{"formula": "amorphous Si3N4 with 4.3 NH2 and 4.3 NH per 100 Å² of surface", "case": "(cyclopentadienyl)trimethoxohafnium adsorbed on a full inhibitor layer of acetylacetone (enol) (bound by Hacac + NH2* → C5H7O2* + NH3; 3.4 per nm²), supercell area 1.16 nm², p_gas = 10 Pa", "xc": "transition-state theory on HSE06-D3(BJ)//r2SCAN+rVV10", "remark": "not checked against measurements; one patch of a glass that a learned potential made; the slab has a lower form; with estimated vibrations", "common logarithm of the fraction of sites occupied by the intact molecule at equilibrium at 250 °C, disregarding reactions": -6.9}
{"formula": "amorphous Al2O3 with 7.2 OH/nm²", "case": "bis(ethylcyclopentadienyl)ruthenium adsorbed on a full inhibitor layer of acetylacetone (enol) (bound by Hacac + OH* → C5H7O2* + H2O; 3.6 per nm²), less one molecule per cell,, supercell area 1.11 nm², p_gas = 10 Pa", "xc": "transition-state theory on r2SCAN+rVV10", "remark": "not checked against measurements; one patch of a glass that a learned potential made; the slab has a lower form; with estimated vibrations", "common logarithm of the fraction of sites occupied by the intact molecule at equilibrium at 250 °C, disregarding reactions": -7.9}
{"formula": "amorphous SiO2 with 4.1 OH/nm²", "case": "MoO2Cl2 adsorbed on a full inhibitor layer of 2,2,6,6-tetramethyl-3,5-heptanedione (enol) (bound by Hthd + OH* → C11H19O2* + H2O; 1.4 per nm²), supercell area 1.45 nm², p_gas = 10 Pa", "xc": "transition-state theory on optB88-vdW//r2SCAN+rVV10", "remark": "not checked against measurements; one patch of a glass that a learned potential made; the reference layer relaxed to a lower form; the slab has a lower form; with estimated vibrations", "common logarithm of the fraction of sites occupied by the intact molecule at equilibrium at 400 °C, disregarding reactions": -8.4}
{"formula": "bare (110) face of tungsten", "case": "tricarbonyl(trimethylenemethane)ruthenium adsorbed on a full inhibitor layer of 3-hexyne (bound by hexyne → C6H9* + ½ H2; 3.4 per nm²), supercell area 1.48 nm², p_gas = 10 Pa", "xc": "transition-state theory on rev-vdW-DF2//r2SCAN+rVV10", "remark": "not checked against measurements; with estimated vibrations", "common logarithm of the fraction of sites occupied by the intact molecule at equilibrium at 250 °C, disregarding reactions": -10.5}
{"formula": "clean TiN(100)", "case": "tricarbonyl(trimethylenemethane)ruthenium adsorbed on a full inhibitor layer of N,N-dimethylaniline (bound by PhNMe2 → C8H10N* + ½ H2; 2.2 per nm²), less one molecule per cell,, supercell area 1.78 nm², p_gas = 10 Pa", "xc": "transition-state theory on r2SCAN+rVV10", "remark": "not checked against measurements; its electronic state is in doubt; with estimated vibrations", "common logarithm of the fraction of sites occupied by the intact molecule at equilibrium at 250 °C, disregarding reactions": -4.9}
{"formula": "bare (0001) face of ruthenium", "case": "HfCl4 adsorbed on a full inhibitor layer of N,N-dimethylaniline (bound by PhNMe2 → C8H10N* + ½ H2; 1.9 per nm²), less one molecule per cell,, supercell area 1.57 nm², p_gas = 10 Pa", "xc": "transition-state theory on optB88-vdW//r2SCAN+rVV10", "remark": "not checked against measurements; with estimated vibrations", "common logarithm of the fraction of sites occupied by the intact molecule at equilibrium at 250 °C, disregarding reactions": 0.0}
{"formula": "Si(100)-(2×1) with two H per dimer, one on each dimer atom", "case": "(2,4-dimethylpentadienyl)(ethylcyclopentadienyl)ruthenium adsorbed, supercell area 1.18 nm², p_gas = 10 Pa", "xc": "transition-state theory on ωB97M-V//r2SCAN+rVV10", "remark": "not checked against measurements; crowded by its periodic images", "common logarithm of the fraction of sites occupied by the intact molecule at equilibrium at 250 °C, disregarding reactions": -7.1}
{"formula": "bare (111) face of copper", "case": "RuO4 adsorbed on a full inhibitor layer of butylphosphonic acid (bound by BuPO3H2 → PC4H10O3* + ½ H2; 5.4 per nm²), supercell area 1.48 nm², p_gas = 10 Pa", "xc": "transition-state theory on optB88-vdW//r2SCAN+rVV10", "remark": "not checked against measurements; the adsorbed precursor is ionized, so this holds only at about one per cell; with estimated vibrations", "common logarithm of the fraction of sites occupied by the intact molecule at equilibrium at 250 °C, disregarding reactions": -6.9}